* (0001)-oriented α-Al$_{2}$O$_{3}$ with its surface hydroxylated to 15.3 bridging OH per nm², Br atom (bonded to 3 F, and to O of the surface) of intact adsorbed BrF3, surface coverage 0.73 nm⁻²: PBEsol ΔSCF on r2SCAN+rVV10 geometries (remark: not checked against measurements; less sure, as electrons probably drifted into a level that the hole pulls down) shift in Br 3d5/2 core ionisation energy relative to bromine attached to 3 F in BrF$_{3}$ gas -4.05 eV
* reaction Ti(CH3CH(CH3)O)3(CH3C(CH3)O)* → Ti(CH3CH(CH3)O)3* + CH3C(CH3)O* on Si-terminated C49-TiSi2(021) (axes a < c < b): RPBE//rev-vdW-DF2 (remark: the barrier may be too low, as DFT didn't follow the whole path) activation energy from the adsorbed reactant 1.71 eV